DFT results

Within r2SCAN meta-GGA, Mn₂FeCo in F-43m is found to have a formation energy of 0.04 eV/atom.
NaGeTeO₅ in C2/c was studied in r2SCAN meta-GGA, where its ε_1 at 633 nm equals 2.7 and its ε_2 at 633 nm equals 0.19.
Within r2SCAN meta-GGA, HfZn in Pm-3m is found to have a volume per atom of 17.6 Å3/atom.
Within r2SCAN meta-GGA, Sc₈Zn in I4/mmm is found to have an average QTAIM atomic volume of Sc of 21.2 Å^3 and an average QTAIM atomic volume of Zn of 33.9 Å^3.
Cs₃Cd₄F₁₂ in Im-3m was studied in r2SCAN meta-GGA, where its zz component of the Cs electric-field-gradient tensor in its principal axis system equals 0.96 ×10²¹ V/m², its asymmetry parameter of the electric field gradient at Cs equals 0.00, its magnitude of the Cs quadrupole coupling constant equals 0.080 MHz, its highest nuclear quadrupole resonance frequency of cesium equals 0.017 MHz, its zz component of the Cd electric-field-gradient tensor in its principal axis system equals 1.06 ×10²¹ V/m² and its asymmetry parameter of the electric field gradient at Cd equals 0.00.
Within r2SCAN meta-GGA, LiYGe₂O₆ in C2/c is found to have a formation energy of -2.44 eV/atom.
Within r2SCAN+rVV10, C₉H₁₆BNS in Cc is found to have a ΔE_hull of 165 meV per atom, a cohesive energy per atom of 4.44 eV/atom and a crystallographic density D_x of 1.19 g/cm3.
Within HSE06 hybrid DFT, CsAgAlF₆ in Pnma is found to have a computed E_gap of 2.72 eV.
Sr₂Cu₃ZnGa₄ in P-4m2 was studied in r2SCAN meta-GGA, where its average QTAIM atomic volume of Sr equals 18.4 Å^3, its average QTAIM atomic volume of Cu equals 18.4 Å^3, its average QTAIM atomic volume of Zn equals 17.9 Å^3 and its average QTAIM atomic volume of Ga equals 20.1 Å^3.
Rb₃Ac₂USe₆ in C2/m was studied in r2SCAN+rVV10, where its J_s equals 0.084 T.
IrAsO₄ in I4₁md was studied in r2SCAN meta-GGA, where its interband part of Im ε(ω) at a photon energy of 0.5 eV equals 0.48, its interband part of Im ε(ω) at a photon energy of 0.75 eV equals 0.53, its interband part of Im ε(ω) at a photon energy of 1 eV equals 4.8, its interband part of Im ε(ω) at a photon energy of 1.25 eV equals 5.3, its interband part of Im ε(ω) at a photon energy of 1.5 eV equals 4.1 and its interband part of Im ε(ω) at a photon energy of 2 eV equals 4.0.
HfPd₄Au₃ in I4/mmm was studied in r2SCAN meta-GGA, where its C11 equals 221 GPa, its C12 equals 143 GPa, its C13 equals 148 GPa, its C33 equals 209 GPa, its C44 equals 53.6 GPa and its C66 equals 68.5 GPa.